α-cristobalite SiO2(101) with 4.9 single silanols per nm², band of the Si-O stretch of OH bonded to Si (mixed with the motion of the slab's own bonds; the higher in wavenumber of 2 such; one mode per cell) at the reacting site after the step Hf-O-H* + ZrCl4 → Hf-O-ZrCl3* + HCl (earlier: HfCl4 binds at O-H and loses Cl as HCl, then H2O replaces the grafted group's Cl with OH, releasing HCl (three times)), 1.6 nm² cell by DFT (PBEsol) (remark: such values missed their lab check in r2SCAN+rVV10; the product may have lower forms) => wave number (harmonic) 961 1/cm
α-Al₂O₃(0001) (hydroxylated, terminal OH: 5.1 nm⁻², bridging OH: 5.1 nm⁻²), band of the O-H stretch of OH bonded to three Al (7 modes per cell), cell area 1.4 nm² by rev-vdW-DF2 (remark: such values missed their lab check in r2SCAN+rVV10) => ω_harm (intensity-weighted mean) 3495 1/cm
diamond cubic Si in Fd-3m, Au on Si's site next to interstitial O, charge -1, Cs symmetry, local vibrational mode: the 2nd highest of 2, mostly of atoms other than the defect's O by PBEsol at r²SCAN's lattice => harmonic wavenumber for a supercell of 64 lattice sites with single-k-point sampling 580 1/cm
hydroxylated m-HfO₂(-111) surface (OH coverage: 2.3 nm⁻² terminal, 2.3 nm⁻² bridging), band of the bend of OH bonded to two Hf (the higher in wavenumber of 2 such; 2 modes per cell) at the reacting site before the step OH* + EtSH → SEt* + H2O, cell area 1.3 nm² by DFT (PBEsol) (remark: such values missed their lab check in r2SCAN+rVV10) => ω_harm (intensity-weighted mean) 1139 1/cm